Q: What does PET-OMAD-S (machine-learned potential) give for a neutral S vacancy (next to 3 Ta) in TaWS4 (P-6m2) (24-atom cell, from the pure elements) (remark: doubtful: it includes the strain energy of another functional's geometry)?
A: The formation enthalpy is 3.1 eV.

Task: estimate the DFT-PBEsol result for Fe2Co5Ni5 (C2/m, No. 12).
Answer: computed E_g 0.0 eV

Task: estimate the PET-OMAD-S (machine-learned potential) result for a neutral Al vacancy (site 2 of 4) in Sc3HfAl8 (Cm, No. 8) (36-atom host supercell, chemical potentials taken from the elemental phases).
Answer: formation enthalpy 1.7 eV

Q: What does DFT (LDA) give for Cu2SnTeS2 (Cc, No. 9) (remark: doubtful: the gap is so narrow that the bands may be crossed or inverted)?
A: The computed E_g is 0.1 eV.

Task: estimate the rMS-RPBEl result for the (100) facet of NaLiTe (P4/nmm, No. 129) (9.0 Å thick).
Answer: ionization potential 4.5 eV

Task: estimate the SevenNet-0 (machine-learned potential) result for a substitutional Y impurity at the Sr site (9-fold site) in Sr5Ag2Zn (Fmmm, No. 69) (1 in every 20 substituted).
Answer: substitution energy 0.4 eV

Q: What does DFT-PBEsol give for the (100) facet of MgHf4N5 (I4/m, No. 87) (10.6 Å thick)?
A: The specific surface energy is 2.3 J m-2.

Q: What does HISS give for a neutral Sn antisite on the Si site (site 4 of 4) in Sn3Si4 (C2/m, No. 12) (42-atom supercell)?
A: The DOS near E_F (about ±0.4 eV) is 0.004 states/eV per atom.

Q: What does DFT (r2SCAN) give for the (100) facet of YCuSb2 (P4/nmm, No. 129) (8.5 Å thick)?
A: The work function φ is 4.2 eV.

Task: estimate the SevenNet-0 (machine-learned potential) result for Ba3In2AsP3 (Cm).
Answer: bulk modulus 25 GPa

Task: estimate the HSE06+D3(BJ) result for a substitutional P impurity at the Te site (site 2 of 2) in ordered InTe0.5Se0.25S0.25 (R3m, No. 160) (1 in every 8 substituted) (remark: doubtful: it includes the strain energy of another functional's geometry).
Answer: substitution energy 1.5 eV

Task: estimate the DFT (r2SCAN) result for VCrCl4I2 (C2/m, No. 12) (remark: not the ground state; doubtful: it includes the strain energy of another functional's geometry).
Answer: formation energy -1.3 eV per atom

Q: What does vdW-DF2 give for Sb substituting for Pt in Sr3CuPtO6 (C2/c) (1 in 4) (remark: not the ground state)?
A: The computed largest spacing between adjacent energy levels near the Fermi level is 1.440 eV and the computed HOMO-LUMO gap is 0.000 eV.

Q: What does SG4 give for a neutral H interstitial in Ba6PdN (C2/m) (32-atom cell)?
A: The DOS near E_F (about ±0.4 eV) is 0.999 states/eV per atom.

Q: What does PET-OMat-S (machine-learned potential) give for the (010) surface of Cr2Pd6Ni (Fmmm) (11.1 Å film) (remark: not the ground state)?
A: The specific surface energy is 1.4 J m-2.

Q: What does DFT-PBEsol give for a substitutional Si impurity at the O site (site 1 of 2) in hexagonal WO3 (P6/mmm, No. 191) (5.56% Si doping)?
A: The a is 7.443 Å, the c-axis lattice parameter is 3.779 Å, the average distance from the impurity site to the 2 nearest atoms is 1.793 Å and the ΔV/V (per-atom volumes) is 0.845 %.

Q: What does hybrid DFT (HSE06) give for Sr2AlGeAs (P2_1/m, No. 11)?
A: The computed E_g is 0.6 eV.

Task: estimate the hybrid DFT (HSE06) result for a substitutional N impurity at the O site (site 1 of 3) in CaHfGeO5 (C2/c, No. 15) (1 in every 20 substituted).
Answer: substitution energy 5.7 eV

Q: What does hybrid DFT (HSE06) give for the (010) facet of ordered Zr0.4Ti0.6N (Immm, No. 71) (6.6 Å thick) (remark: doubtful: it includes the strain energy of another functional's geometry)?
A: The specific surface energy is 1.4 J m-2.

Q: What does DFT (r2SCAN) give for Cm3CdO4 (Pm-3m) (remark: not the ground state)?
A: The net spin moment is 2.7 μB/atom.

Task: estimate the LAK result for K2MgH4 (I4/mmm, No. 139).
Answer: computed lowest direct band-gap energy E_dir 4.476 eV

Task: estimate the r2SCAN+SOC result for a substitutional Hg impurity at the Al site (site 1 of 3) in Y2Au3Al4Sn (C222, No. 21) (1 in every 12 substituted) (remark: doubtful: it includes the strain energy of another functional's geometry).
Answer: substitution energy 1.3 eV

Task: estimate the DFT (r2SCAN) result for a neutral B-on-Fe antisite in Ti2FeRh5B2 (P4/mbm) (40-atom cell).
Answer: mean outward NN displacement Δr around the defect -0.141 Å and largest atomic shift in the host crystal 0.162 Å

Q: What does DFT (r2SCAN) give for the (010) facet of MgZn2Te3 (Cmc2_1, No. 36) (11.4 Å thick)?
A: The electron affinity χ is 3.2 eV.

Q: What does HISS give for the (100) facet of TiS (I4_1md, No. 109) (11.2 Å thick) (remark: doubtful: it includes the strain energy of another functional's geometry)?
A: The specific surface energy is 2.1 J m-2.

Task: estimate the DFT (r2SCAN) result for Pd3PtCu4 (Im-3m, No. 229) (remark: doubtful: the average over energy may be far from the value at the Fermi level itself, and can even change the other way).
Answer: DOS near E_F (about ±0.4 eV) 1.088 states/eV per atom

Q: What does hybrid DFT (HSE06) give for a neutral Se vacancy (next to 3 Pb and 3 Sn) in Pb2SnSeTe2 (P1) (24-atom cell)?
A: The computed largest spacing between adjacent energy levels near the Fermi level is 0.265 eV and the computed HOMO-LUMO gap is 0.265 eV.

Q: What does r2SCAN+SOC give for Bi substituting for Nb in A15 Nb3Al (Pm-3n) (1 in 24) (remark: doubtful: it includes the strain energy of another functional's geometry)?
A: The substitution energy is 0.7 eV.

Task: estimate the MS-B86bl result for Ni substituting for Pd (14-fold site) in MgYPd5P2 (P4/mmm) (1 in 20).
Answer: DOS near E_F (about ±0.4 eV) 0.283 states/eV per atom

Task: estimate the DFT-PBEsol result for a (10-10)-cut slab of ScZr8 (film thickness ca. 7 Å, Miller–Bravais indices {11-20} in the underlying hexagonal lattice).
Answer: a 3.120 Å, cell parameter along the b axis 8.594 Å, average nearest-neighbour interatomic distance 2.928 Å and distance between the outermost atomic planes 4.880 Å

Q: What does HSE12s give for the (110) facet of TiVCrMn (P4mm, No. 99) (4.1 Å thick) (remark: doubtful: a missing or small moment may come from starting with too little spin, or none)?
A: The DOS near E_F (about ±0.2 eV) is 0.941 states/eV per atom.

Task: estimate the DFT (r2SCAN) result for the (110) facet of TiVWMn (F-43m, No. 216) (8.5 Å thick).
Answer: work function φ 4.6 eV